Relaxed structures from a DFT study of a neutral In atom on Si's site in clean Si(001)-2×1, calculated in a cell of four dimers

They can include metastable forms and reference structures, such as a clean host or a free molecule. Learned potentials proposed many of the starting structures, and made any amorphous part.

A slab (H16InSi111, net moment 1 μB), relaxed in r2SCAN+rVV10 with the first 32 atoms held:
128
Lattice="10.8716 0 0 0 10.8716 0 0 0 32.5" pbc="T T F"
H 3.276 0.558 6
H 8.711 0.558 6
H 4.878 2.16 6
H 10.314 2.16 6
H 0.558 3.276 6
H 5.994 3.276 6
H 2.16 4.878 6
H 7.596 4.878 6
H 3.276 5.994 6
H 8.711 5.994 6
H 4.878 7.596 6
H 10.314 7.596 6
H 0.558 8.711 6
H 5.994 8.711 6
H 2.16 10.314 6
H 7.596 10.314 6
Si 4.077 1.359 6.968
Si 9.513 1.359 6.968
Si 1.359 4.077 6.968
Si 6.795 4.077 6.968
Si 4.077 6.795 6.968
Si 9.513 6.795 6.968
Si 1.359 9.513 6.968
Si 6.795 9.513 6.968
Si 0 0 8.327
Si 5.436 0 8.327
Si 2.718 2.718 8.327
Si 8.154 2.718 8.327
Si 0 5.436 8.327
Si 5.436 5.436 8.327
Si 2.718 8.154 8.327
Si 8.154 8.154 8.327
Si 1.359 1.359 9.68
Si 6.795 1.359 9.686
Si 4.077 4.077 9.687
Si 9.512 4.077 9.681
Si 1.359 6.795 9.686
Si 6.795 6.795 9.681
Si 4.077 9.512 9.681
Si 9.513 9.513 9.687
Si 2.718 0 11.035
Si 8.153 0 11.047
Si 0 2.718 11.035
Si 5.436 2.717 11.047
Si 2.717 5.436 11.047
Si 8.154 5.436 11.036
Si 0 8.153 11.047
Si 5.436 8.154 11.037
Si 4.072 1.353 12.4
Si 9.518 1.364 12.399
Si 1.353 4.072 12.4
Si 6.8 4.08 12.4
Si 4.08 6.8 12.4
Si 9.509 6.79 12.4
Si 1.364 9.518 12.399
Si 6.79 9.509 12.4
Si 0.006 0.006 13.757
Si 2.707 2.707 13.756
Si 8.166 2.727 13.76
Si 5.438 5.438 13.754
Si 10.866 5.43 13.76
Si 8.146 8.146 13.758
Si 2.727 8.166 13.76
Si 5.43 10.866 13.76
Si 1.356 1.356 15.137
Si 6.799 1.361 15.095
Si 4.072 4.072 15.093
Si 9.516 4.079 15.143
Si 1.36 6.799 15.095
Si 6.79 6.79 15.13
Si 4.079 9.516 15.143
Si 9.512 9.512 15.096
Si 8.154 -0.001 16.447
Si 5.437 2.718 16.442
Si 2.717 5.437 16.441
Si -0.001 8.155 16.448
Si 2.717 0.004 16.509
Si 0.004 2.717 16.509
Si 8.146 5.438 16.502
Si 5.438 8.146 16.502
Si 9.488 1.341 17.837
Si 4.103 1.385 17.835
Si 1.385 4.103 17.835
Si 6.765 4.059 17.833
Si 4.059 6.765 17.833
Si 9.522 6.821 17.83
Si 1.341 9.488 17.837
Si 6.821 9.522 17.83
Si 5.459 0.006 19.178
Si 8.1 2.683 19.191
Si 2.787 2.787 19.196
Si 5.413 5.413 19.206
Si 0.006 5.459 19.178
Si 2.684 8.1 19.191
Si 8.192 8.192 19.21
Si 10.848 10.848 19.189
Si 1.385 1.386 20.415
Si 9.483 4.081 20.455
Si 6.801 6.802 20.481
Si 4.081 9.484 20.455
Si 6.77 1.335 20.62
Si 1.335 6.77 20.62
Si 4.105 4.105 20.687
Si 9.527 9.527 20.652
Si 2.719 0.007 21.748
Si 0.006 2.72 21.749
Si 8.114 5.406 21.831
Si 5.405 8.114 21.832
Si 8.153 0.021 22.027
Si 0.021 8.153 22.026
Si 5.454 2.682 22.05
Si 2.682 5.454 22.051
Si 3.924 1.357 23.291
Si 9.542 1.488 23.277
Si 1.359 3.922 23.293
Si 7.004 3.927 23.326
Si 9.435 6.786 23.304
Si 3.926 7.004 23.326
Si 6.789 9.434 23.305
Si 1.488 9.543 23.276
Si 0.712 0.713 23.993
Si 10.165 4.685 24.035
Si 4.687 10.164 24.035
In 5.926 5.926 24.424
Si 7.771 7.768 24.622
Si 2.281 2.279 24.754
Si 8.652 3.072 24.775
Si 3.072 8.653 24.774

A slab (H16InSi111, net moment 1 μB), relaxed in r2SCAN+rVV10 with the first 32 atoms held:
128
Lattice="10.8716 0 0 0 10.8716 0 0 0 32.5" pbc="T T F"
H 3.276 0.558 6
H 8.711 0.558 6
H 4.878 2.16 6
H 10.314 2.16 6
H 0.558 3.276 6
H 5.994 3.276 6
H 2.16 4.878 6
H 7.596 4.878 6
H 3.276 5.994 6
H 8.711 5.994 6
H 4.878 7.596 6
H 10.314 7.596 6
H 0.558 8.711 6
H 5.994 8.711 6
H 2.16 10.314 6
H 7.596 10.314 6
Si 4.077 1.359 6.968
Si 9.513 1.359 6.968
Si 1.359 4.077 6.968
Si 6.795 4.077 6.968
Si 4.077 6.795 6.968
Si 9.513 6.795 6.968
Si 1.359 9.513 6.968
Si 6.795 9.513 6.968
Si 0 0 8.327
Si 5.436 0 8.327
Si 2.718 2.718 8.327
Si 8.154 2.718 8.327
Si 0 5.436 8.327
Si 5.436 5.436 8.327
Si 2.718 8.154 8.327
Si 8.154 8.154 8.327
Si 1.358 1.359 9.681
Si 6.795 1.359 9.687
Si 4.077 4.077 9.686
Si 9.512 4.077 9.681
Si 1.359 6.795 9.686
Si 6.795 6.794 9.681
Si 4.077 9.513 9.681
Si 9.513 9.513 9.686
Si 2.718 0.001 11.036
Si 8.154 0 11.047
Si -0.001 2.718 11.036
Si 5.436 2.717 11.047
Si 2.718 5.436 11.046
Si 8.154 5.436 11.037
Si 0 8.154 11.047
Si 5.436 8.153 11.036
Si 4.071 1.355 12.4
Si 9.517 1.363 12.4
Si 1.355 4.072 12.399
Si 6.799 4.08 12.399
Si 4.081 6.799 12.399
Si 9.509 6.791 12.4
Si 1.364 9.518 12.4
Si 6.791 9.508 12.4
Si 0.01 0.009 13.758
Si 2.712 2.714 13.76
Si 8.157 2.722 13.759
Si 5.443 5.443 13.757
Si 10.865 5.428 13.757
Si 8.15 8.15 13.76
Si 2.724 8.16 13.758
Si 5.426 10.861 13.756
Si 1.362 1.361 15.139
Si 6.788 1.355 15.095
Si 4.077 4.08 15.098
Si 9.512 4.075 15.134
Si 1.358 6.794 15.096
Si 6.796 6.795 15.134
Si 4.077 9.51 15.138
Si 9.517 9.518 15.098
Si 8.151 0.002 16.446
Si 5.431 2.715 16.447
Si 2.719 5.441 16.45
Si 0.003 8.155 16.447
Si 2.72 0 16.505
Si 10.87 2.719 16.503
Si 8.154 5.435 16.499
Si 5.439 8.15 16.504
Si 9.484 1.344 17.832
Si 4.099 1.375 17.843
Si 1.377 4.104 17.833
Si 6.776 4.051 17.826
Si 4.06 6.775 17.841
Si 9.531 6.819 17.827
Si 1.346 9.489 17.836
Si 6.822 9.526 17.832
Si 5.487 0.031 19.192
Si 2.73 2.743 19.194
Si 8.13 2.704 19.199
Si 5.408 5.389 19.187
Si 0.035 5.484 19.188
Si 2.711 8.142 19.207
Si 8.177 8.168 19.197
Si 10.816 10.823 19.176
Si 1.321 1.343 20.44
Si 9.502 4.123 20.466
Si 6.773 6.787 20.465
Si 4.112 9.527 20.486
Si 6.823 1.352 20.638
Si 4.076 4.06 20.631
Si 1.363 6.817 20.632
Si 9.505 9.497 20.639
Si 2.699 0.011 21.786
Si 10.826 2.721 21.785
Si 8.168 5.481 21.83
Si 5.481 8.176 21.832
Si 5.423 2.68 22.011
Si 2.735 5.453 21.995
Si 0.012 8.163 22.044
Si 8.142 10.836 22.048
Si 1.316 4.034 23.241
Si 4.104 1.198 23.317
Si 9.703 1.234 23.317
Si 6.845 4.079 23.259
Si 4.111 6.858 23.295
Si 9.378 6.879 23.346
Si 1.336 9.675 23.32
Si 6.792 9.398 23.366
Si 8.838 3.246 23.951
Si 3.404 8.921 23.991
Si 2.043 1.967 24.052
Si 10.35 4.962 24.33
In 6.343 6.322 24.536
Si 5.053 10.395 24.682
Si 0.455 0.41 24.813
Si 8.127 8.155 24.931

A slab (H16InSi111, net moment 1 μB), relaxed in r2SCAN+rVV10 with the first 32 atoms held:
128
Lattice="10.8716 0 0 0 10.8716 0 0 0 32.5" pbc="T T F"
H 3.276 0.558 6
H 8.711 0.558 6
H 4.878 2.16 6
H 10.314 2.16 6
H 0.558 3.276 6
H 5.994 3.276 6
H 2.16 4.878 6
H 7.596 4.878 6
H 3.276 5.994 6
H 8.711 5.994 6
H 4.878 7.596 6
H 10.314 7.596 6
H 0.558 8.711 6
H 5.994 8.711 6
H 2.16 10.314 6
H 7.596 10.314 6
Si 4.077 1.359 6.968
Si 9.513 1.359 6.968
Si 1.359 4.077 6.968
Si 6.795 4.077 6.968
Si 4.077 6.795 6.968
Si 9.513 6.795 6.968
Si 1.359 9.513 6.968
Si 6.795 9.513 6.968
Si 0 0 8.327
Si 5.436 0 8.327
Si 2.718 2.718 8.327
Si 8.154 2.718 8.327
Si 0 5.436 8.327
Si 5.436 5.436 8.327
Si 2.718 8.154 8.327
Si 8.154 8.154 8.327
Si 1.359 1.359 9.68
Si 6.795 1.358 9.686
Si 4.078 4.076 9.687
Si 9.51 4.078 9.682
Si 1.359 6.794 9.687
Si 6.795 6.795 9.68
Si 4.076 9.513 9.68
Si 9.514 9.512 9.687
Si 2.716 0 11.037
Si 8.155 0 11.046
Si 0 2.718 11.034
Si 5.435 2.716 11.048
Si 2.719 5.435 11.046
Si 8.151 5.438 11.04
Si 0.001 8.153 11.048
Si 5.437 8.155 11.033
Si 4.071 1.353 12.402
Si 9.519 1.364 12.398
Si 1.354 4.072 12.398
Si 6.795 4.082 12.402
Si 4.084 6.799 12.395
Si 9.51 6.791 12.403
Si 1.364 9.517 12.403
Si 6.791 9.509 12.397
Si 0.003 0.005 13.761
Si 2.704 2.707 13.759
Si 8.168 2.732 13.754
Si -0.001 5.429 13.76
Si 5.43 5.438 13.761
Si 8.144 8.148 13.758
Si 2.734 8.16 13.756
Si 5.433 10.866 13.757
Si 1.355 1.355 15.142
Si 6.797 1.372 15.085
Si 4.052 4.08 15.103
Si 9.522 4.076 15.141
Si 1.368 6.797 15.094
Si 6.798 6.783 15.129
Si 4.088 9.507 15.137
Si 9.502 9.519 15.101
Si 8.146 0.023 16.447
Si 5.437 2.732 16.43
Si 0.003 8.154 16.432
Si 0 2.713 16.52
Si 2.691 5.43 16.474
Si 8.162 5.436 16.503
Si 5.445 8.134 16.499
Si 2.725 10.867 16.496
Si 4.109 1.387 17.807
Si 6.778 4.057 17.827
Si 4.07 6.751 17.835
Si 9.554 6.813 17.828
Si 1.34 9.486 17.818
Si 6.826 9.526 17.813
Si 9.482 1.351 17.857
Si 1.345 4.095 17.884
Si 5.453 0.007 19.15
Si 8.088 2.694 19.221
Si 2.79 2.761 19.185
Si 5.445 5.411 19.208
Si 2.665 8.083 19.162
Si 8.25 8.227 19.165
Si 10.86 10.85 19.184
Si 10.817 5.439 19.265
Si 1.345 1.415 20.426
Si 6.824 6.893 20.403
Si 3.998 9.539 20.395
Si 6.786 1.291 20.611
Si 9.328 4.137 20.596
Si 1.376 6.736 20.632
Si 4.145 4.05 20.655
Si 9.586 9.512 20.666
Si 5.407 8.221 21.679
Si 10.846 2.776 21.758
Si 2.632 10.858 21.771
Si 8.229 0.032 22.024
Si 5.41 2.566 22.021
Si 2.772 5.402 22.016
Si 7.981 5.636 21.986
Si 0.104 8.133 22.051
Si 4.26 6.841 23.165
Si 6.8 9.449 23.206
Si 3.895 1.281 23.267
Si 9.735 1.395 23.283
Si 1.423 3.907 23.275
Si 9.566 6.768 23.344
Si 1.651 9.332 23.368
In 6.98 3.461 23.863
Si 6.267 5.865 23.921
Si 0.919 0.55 23.963
Si 4.726 10.113 24.008
Si 10.257 4.645 24.082
Si 7.689 7.645 24.405
Si 3.337 8.392 24.742
Si 2.328 2.252 24.766
Si 9.128 2.867 25.078

A slab (H16InSi111, net moment 1 μB), relaxed in r2SCAN+rVV10 with the first 32 atoms held:
128
Lattice="10.8716 0 0 0 10.8716 0 0 0 32.5" pbc="T T F"
H 3.276 0.558 6
H 8.711 0.558 6
H 4.878 2.16 6
H 10.314 2.16 6
H 0.558 3.276 6
H 5.994 3.276 6
H 2.16 4.878 6
H 7.596 4.878 6
H 3.276 5.994 6
H 8.711 5.994 6
H 4.878 7.596 6
H 10.314 7.596 6
H 0.558 8.711 6
H 5.994 8.711 6
H 2.16 10.314 6
H 7.596 10.314 6
Si 4.077 1.359 6.968
Si 9.513 1.359 6.968
Si 1.359 4.077 6.968
Si 6.795 4.077 6.968
Si 4.077 6.795 6.968
Si 9.513 6.795 6.968
Si 1.359 9.513 6.968
Si 6.795 9.513 6.968
Si 0 0 8.327
Si 5.436 0 8.327
Si 2.718 2.718 8.327
Si 8.154 2.718 8.327
Si 0 5.436 8.327
Si 5.436 5.436 8.327
Si 2.718 8.154 8.327
Si 8.154 8.154 8.327
Si 1.36 1.358 9.68
Si 6.794 1.36 9.687
Si 4.076 4.077 9.686
Si 9.513 4.077 9.68
Si 1.358 6.796 9.687
Si 6.796 6.792 9.682
Si 4.077 9.513 9.68
Si 9.512 9.513 9.687
Si 8.153 0.001 11.046
Si 0.001 2.719 11.033
Si 5.433 2.718 11.048
Si 2.718 5.437 11.046
Si 8.156 5.433 11.04
Si -0.001 8.155 11.048
Si 5.436 8.154 11.034
Si 2.718 10.87 11.037
Si 4.071 1.353 12.402
Si 9.517 1.366 12.395
Si 1.355 4.073 12.396
Si 6.799 4.077 12.402
Si 4.082 6.801 12.398
Si 9.509 6.792 12.403
Si 1.363 9.518 12.403
Si 6.789 9.508 12.398
Si 0.006 0.016 13.756
Si 2.712 2.715 13.757
Si 8.156 2.712 13.761
Si 10.866 5.426 13.758
Si 5.449 5.45 13.754
Si 2.723 8.157 13.76
Si 8.147 8.153 13.76
Si 5.425 10.858 13.759
Si 6.798 1.335 15.103
Si 1.353 1.37 15.137
Si 4.09 4.079 15.085
Si 9.501 4.08 15.129
Si 1.365 6.785 15.101
Si 6.794 6.804 15.142
Si 4.073 9.508 15.141
Si 9.515 9.522 15.094
Si 5.45 2.719 16.43
Si 2.74 5.429 16.447
Si 0 8.157 16.432
Si 2.713 0.007 16.496
Si 10.852 2.727 16.499
Si 8.154 5.444 16.503
Si 5.431 8.154 16.52
Si 8.147 10.844 16.474
Si 4.105 1.391 17.807
Si 9.469 1.352 17.836
Si 1.372 4.108 17.813
Si 6.775 4.06 17.827
Si 9.531 6.836 17.828
Si 1.332 9.493 17.818
Si 4.068 6.764 17.857
Si 6.813 9.499 17.884
Si 2.725 2.735 19.15
Si 5.479 0.073 19.185
Si 8.129 2.727 19.209
Si 5.412 5.371 19.221
Si 0.073 5.532 19.166
Si 2.696 8.142 19.183
Si 10.801 10.819 19.162
Si 8.157 8.099 19.265
Si 1.384 1.281 20.395
Si 9.611 4.107 20.404
Si 4.132 9.499 20.425
Si 4.009 4.068 20.611
Si 6.855 6.61 20.595
Si 9.454 9.529 20.632
Si 6.768 1.427 20.655
Si 1.359 6.868 20.666
Si 0.068 2.689 21.679
Si 5.493 8.128 21.757
Si 2.703 10.786 21.77
Si 8.12 0.054 22.016
Si 5.284 2.692 22.021
Si 8.354 5.265 21.988
Si 2.75 5.511 22.024
Si 10.851 8.257 22.051
Si 9.559 1.542 23.165
Si 1.295 4.082 23.207
Si 3.999 1.176 23.266
Si 9.488 6.848 23.346
Si 4.113 7.017 23.283
Si 6.626 9.575 23.273
Si 1.18 9.805 23.368
Si 8.585 3.549 23.92
In 6.179 4.261 23.864
Si 1.96 2.008 24.007
Si 3.269 9.073 23.964
Si 7.365 7.539 24.082
Si 10.364 4.971 24.409
Si 0.239 0.619 24.741
Si 4.972 10.482 24.765
Si 5.586 6.409 25.077

A slab (H16InSi111), relaxed in r2SCAN+rVV10 with the first 32 atoms held:
128
Lattice="10.8716 0 0 0 10.8716 0 0 0 32.5" pbc="T T F"
H 3.276 0.558 6
H 8.711 0.558 6
H 4.878 2.16 6
H 10.314 2.16 6
H 0.558 3.276 6
H 5.994 3.276 6
H 2.16 4.878 6
H 7.596 4.878 6
H 3.276 5.994 6
H 8.711 5.994 6
H 4.878 7.596 6
H 10.314 7.596 6
H 0.558 8.711 6
H 5.994 8.711 6
H 2.16 10.314 6
H 7.596 10.314 6
Si 4.077 1.359 6.968
Si 9.513 1.359 6.968
Si 1.359 4.077 6.968
Si 6.795 4.077 6.968
Si 4.077 6.795 6.968
Si 9.513 6.795 6.968
Si 1.359 9.513 6.968
Si 6.795 9.513 6.968
Si 0 0 8.327
Si 5.436 0 8.327
Si 2.718 2.718 8.327
Si 8.154 2.718 8.327
Si 0 5.436 8.327
Si 5.436 5.436 8.327
Si 2.718 8.154 8.327
Si 8.154 8.154 8.327
Si 1.359 1.359 9.681
Si 6.795 1.358 9.685
Si 4.076 4.078 9.685
Si 9.512 4.077 9.681
Si 1.359 6.794 9.686
Si 6.795 6.795 9.681
Si 4.077 9.513 9.681
Si 9.512 9.513 9.686
Si 2.718 0 11.039
Si 8.154 0 11.048
Si 0 2.718 11.037
Si 5.436 2.718 11.042
Si 2.718 5.436 11.048
Si 8.153 5.436 11.039
Si 0 8.154 11.047
Si 5.436 8.154 11.037
Si 4.076 1.358 12.398
Si 9.517 1.364 12.401
Si 1.354 4.072 12.401
Si 6.796 4.078 12.398
Si 4.082 6.799 12.401
Si 9.509 6.792 12.401
Si 1.362 9.516 12.4
Si 6.79 9.508 12.401
Si 0.004 0.004 13.762
Si 2.712 2.709 13.759
Si 8.16 2.726 13.759
Si 5.44 5.438 13.759
Si 10.867 5.432 13.762
Si 8.145 8.146 13.762
Si 2.726 8.161 13.762
Si 5.431 10.87 13.759
Si 1.361 1.354 15.135
Si 6.801 1.358 15.1
Si 4.07 4.078 15.101
Si 9.51 4.082 15.134
Si 1.361 6.797 15.102
Si 6.795 6.787 15.134
Si 4.076 9.52 15.134
Si 9.51 9.51 15.102
Si 5.436 2.718 16.444
Si 8.157 -0.001 16.465
Si 0 2.718 16.492
Si 2.714 5.437 16.465
Si 8.159 5.44 16.515
Si 0 8.154 16.458
Si 5.436 8.154 16.491
Si 2.713 10.867 16.515
Si 9.513 1.34 17.835
Si 4.099 1.381 17.828
Si 1.358 4.096 17.835
Si 6.773 4.054 17.828
Si 4.054 6.796 17.832
Si 6.817 9.511 17.832
Si 9.541 6.82 17.853
Si 1.331 9.487 17.853
Si 5.451 0.003 19.179
Si 8.123 2.677 19.186
Si 2.749 2.759 19.185
Si 5.421 5.433 19.178
Si 0.015 5.453 19.228
Si 2.667 8.109 19.225
Si 8.205 8.198 19.224
Si 10.857 10.855 19.227
Si 1.398 1.366 20.488
Si 9.473 4.071 20.489
Si 6.822 6.793 20.474
Si 4.05 9.515 20.474
Si 6.825 1.294 20.564
Si 4.048 4.141 20.562
Si 1.343 6.771 20.688
Si 9.529 9.535 20.687
Si 0 2.718 21.783
Si 5.436 8.154 21.76
Si 8.16 5.456 21.875
Si 2.71 10.851 21.873
Si 8.125 0.026 22.083
Si 2.748 5.409 22.082
Si 10.87 8.153 22.101
In 5.435 2.718 22.254
Si 9.523 1.513 23.317
Si 1.35 3.922 23.316
Si 4.158 6.893 23.3
Si 6.716 9.412 23.301
Si 9.357 6.865 23.366
Si 1.513 9.442 23.364
Si 3.779 1.303 23.556
Si 7.092 4.131 23.558
Si 0.666 0.633 24.094
Si 10.207 4.804 24.094
Si 6.254 6.2 24.15
Si 4.619 10.107 24.149
Si 7.735 7.864 24.805
Si 3.137 8.443 24.8
Si 2.099 2.263 24.904
Si 8.775 3.173 24.903

A slab (H16InSi111, net moment 0.9 μB), relaxed in r2SCAN+rVV10 with the first 32 atoms held:
128
Lattice="10.8716 0 0 0 10.8716 0 0 0 32.5" pbc="T T F"
H 3.276 0.558 6
H 8.711 0.558 6
H 4.878 2.16 6
H 10.314 2.16 6
H 0.558 3.276 6
H 5.994 3.276 6
H 2.16 4.878 6
H 7.596 4.878 6
H 3.276 5.994 6
H 8.711 5.994 6
H 4.878 7.596 6
H 10.314 7.596 6
H 0.558 8.711 6
H 5.994 8.711 6
H 2.16 10.314 6
H 7.596 10.314 6
Si 4.077 1.359 6.968
Si 9.513 1.359 6.968
Si 1.359 4.077 6.968
Si 6.795 4.077 6.968
Si 4.077 6.795 6.968
Si 9.513 6.795 6.968
Si 1.359 9.513 6.968
Si 6.795 9.513 6.968
Si 0 0 8.327
Si 5.436 0 8.327
Si 2.718 2.718 8.327
Si 8.154 2.718 8.327
Si 0 5.436 8.327
Si 5.436 5.436 8.327
Si 2.718 8.154 8.327
Si 8.154 8.154 8.327
Si 1.359 1.359 9.681
Si 6.796 1.358 9.685
Si 4.076 4.078 9.685
Si 9.513 4.077 9.681
Si 1.359 6.795 9.686
Si 6.795 6.794 9.681
Si 4.077 9.513 9.682
Si 9.512 9.513 9.686
Si 2.718 0.001 11.039
Si 8.154 0 11.048
Si 0 2.718 11.037
Si 5.436 2.718 11.042
Si 2.718 5.436 11.048
Si 8.153 5.435 11.039
Si 0 8.154 11.046
Si 5.436 8.154 11.038
Si 4.076 1.358 12.397
Si 9.517 1.364 12.401
Si 1.354 4.072 12.401
Si 6.796 4.078 12.397
Si 4.081 6.799 12.401
Si 9.509 6.791 12.4
Si 1.362 9.516 12.4
Si 6.79 9.508 12.401
Si 0.008 0.009 13.761
Si 2.717 2.715 13.759
Si 8.155 2.721 13.758
Si 5.445 5.441 13.759
Si 10.863 5.428 13.761
Si 8.15 8.149 13.762
Si 2.721 8.158 13.761
Si 5.427 10.866 13.758
Si 1.368 1.359 15.133
Si 6.795 1.352 15.101
Si 4.076 4.084 15.101
Si 9.503 4.077 15.133
Si 1.356 6.792 15.102
Si 6.799 6.792 15.135
Si 4.072 9.516 15.133
Si 9.515 9.516 15.102
Si 5.435 2.717 16.445
Si 0 2.719 16.488
Si 2.717 5.44 16.463
Si 8.157 5.439 16.514
Si 0 8.154 16.457
Si 5.435 8.155 16.49
Si 2.715 10.868 16.513
Si 8.155 10.868 16.463
Si 9.514 1.338 17.828
Si 4.099 1.379 17.831
Si 1.357 4.1 17.829
Si 6.771 4.054 17.83
Si 4.058 6.798 17.835
Si 6.811 9.513 17.834
Si 9.537 6.822 17.85
Si 1.335 9.486 17.851
Si 5.482 0.033 19.186
Si 2.719 2.735 19.175
Si 8.151 2.698 19.174
Si 5.387 5.403 19.181
Si 0.046 5.49 19.22
Si 2.7 8.141 19.227
Si 8.168 8.168 19.222
Si 10.828 10.819 19.218
Si 1.358 1.334 20.469
Si 9.51 4.105 20.463
Si 6.788 6.749 20.482
Si 4.085 9.555 20.49
Si 6.865 1.33 20.57
Si 4.002 4.11 20.564
Si 1.378 6.817 20.689
Si 9.494 9.49 20.681
Si -0.001 2.723 21.752
Si 5.427 8.144 21.785
Si 8.178 5.445 21.868
Si 2.699 10.866 21.874
Si 8.146 0.027 22.056
Si 2.73 5.407 22.061
Si 10.864 8.153 22.087
In 5.447 2.736 22.207
Si 9.607 1.444 23.291
Si 1.247 4.011 23.298
Si 4.224 6.774 23.312
Si 6.679 9.49 23.292
Si 9.589 6.637 23.362
Si 1.275 9.665 23.355
Si 4.008 1.129 23.537
Si 6.855 4.366 23.548
Si 1.934 1.923 24.147
Si 8.921 3.539 24.143
Si 7.531 7.474 24.092
Si 3.3 8.759 24.078
Si 4.936 10.231 24.741
Si 0.281 0.424 24.782
Si 10.585 5.025 24.81
Si 5.893 6.042 24.886

A slab (H16InSi111, net moment 1 μB), relaxed in r2SCAN+rVV10 with the first 32 atoms held:
128
Lattice="10.8716 0 0 0 10.8716 0 0 0 32.5" pbc="T T F"
H 3.276 0.558 6
H 8.711 0.558 6
H 4.878 2.16 6
H 10.314 2.16 6
H 0.558 3.276 6
H 5.994 3.276 6
H 2.16 4.878 6
H 7.596 4.878 6
H 3.276 5.994 6
H 8.711 5.994 6
H 4.878 7.596 6
H 10.314 7.596 6
H 0.558 8.711 6
H 5.994 8.711 6
H 2.16 10.314 6
H 7.596 10.314 6
Si 4.077 1.359 6.968
Si 9.513 1.359 6.968
Si 1.359 4.077 6.968
Si 6.795 4.077 6.968
Si 4.077 6.795 6.968
Si 9.513 6.795 6.968
Si 1.359 9.513 6.968
Si 6.795 9.513 6.968
Si 0 0 8.327
Si 5.436 0 8.327
Si 2.718 2.718 8.327
Si 8.154 2.718 8.327
Si 0 5.436 8.327
Si 5.436 5.436 8.327
Si 2.718 8.154 8.327
Si 8.154 8.154 8.327
Si 1.359 1.359 9.679
Si 6.795 1.359 9.688
Si 4.078 4.076 9.688
Si 9.512 4.077 9.68
Si 1.359 6.794 9.688
Si 6.794 6.796 9.678
Si 4.076 9.513 9.679
Si 9.513 9.512 9.688
Si 2.718 0 11.034
Si 8.154 0 11.049
Si 0 2.717 11.034
Si 2.718 5.435 11.049
Si 8.152 5.438 11.031
Si 5.435 8.155 11.034
Si 5.436 2.718 11.05
Si 0 8.153 11.05
Si 4.07 1.352 12.401
Si 9.52 1.364 12.4
Si 1.353 4.069 12.399
Si 6.801 4.087 12.399
Si 4.083 6.801 12.399
Si 9.505 6.787 12.399
Si 1.366 9.519 12.401
Si 6.789 9.507 12.399
Si 0.008 0.006 13.76
Si 2.706 2.706 13.76
Si 8.169 2.735 13.754
Si 5.441 5.444 13.76
Si 10.863 5.425 13.756
Si 8.141 8.141 13.757
Si 2.731 8.164 13.759
Si 5.429 10.865 13.759
Si 1.357 1.356 15.148
Si 6.796 1.376 15.08
Si 4.07 4.077 15.091
Si 9.52 4.075 15.149
Si 1.358 6.795 15.084
Si 6.792 6.791 15.145
Si 4.084 9.511 15.146
Si 9.508 9.508 15.087
Si 8.153 0.015 16.418
Si 5.438 2.728 16.438
Si 2.706 5.435 16.437
Si 10.867 8.145 16.433
Si 0.005 2.714 16.529
Si 8.155 5.433 16.513
Si 5.44 8.15 16.521
Si 2.721 10.868 16.512
Si 9.48 1.322 17.838
Si 4.109 1.39 17.826
Si 6.771 4.054 17.841
Si 4.043 6.754 17.832
Si 9.542 6.813 17.837
Si 1.331 9.473 17.822
Si 6.835 9.56 17.816
Si 1.391 4.104 17.854
Si 5.467 0.033 19.181
Si 8.098 2.663 19.2
Si 2.789 2.765 19.204
Si 0.008 5.45 19.216
Si 5.412 5.417 19.198
Si 2.658 8.092 19.185
Si 8.221 8.232 19.166
Si 10.848 10.824 19.188
Si 1.371 1.359 20.417
Si 6.751 6.925 20.368
Si 4.025 9.536 20.405
Si 9.518 4.005 20.452
Si 6.786 1.331 20.669
Si 4.126 4.077 20.687
Si 1.351 6.757 20.666
Si 9.55 9.504 20.678
Si 0.023 2.68 21.75
Si 5.376 8.2 21.71
Si 2.703 0.008 21.752
In 8.093 5.524 21.991
Si 8.189 0.001 22.053
Si 5.43 2.653 22.111
Si 2.722 5.408 22.053
Si 0.075 8.17 22.095
Si 4.151 6.89 23.224
Si 6.763 9.4 23.243
Si 3.894 1.321 23.308
Si 9.584 1.46 23.311
Si 1.336 3.908 23.267
Si 1.606 9.481 23.315
Si 6.849 3.776 23.642
Si 9.714 6.923 23.685
Si 0.771 0.652 24.04
Si 4.706 10.131 24.043
Si 10.203 4.758 24.123
Si 6.073 5.85 24.096
Si 7.632 7.57 24.438
Si 2.271 2.281 24.761
Si 3.224 8.489 24.756
Si 8.718 3.05 24.879
